Computed values

formula, space group, system, functional, result
ScTaRu2Si2, Pmn21, "(100) surface, 4.0 Å film", PBE, electronic DOS in a window of about ±0.2 eV centered on the Fermi energy 0.702 states/eV per atom
YTaMo₂W₂, No. 44, -, MACE-MPA-0 (machine-learned potential), bulk elastic modulus 193 GPa